DFT results

Formula; Symmetry; Functional; Energy of formation [eV per atom]
rhombohedral GaBAs₂; R3m, No. 160; PET-OMat-S (machine-learned potential); 0.05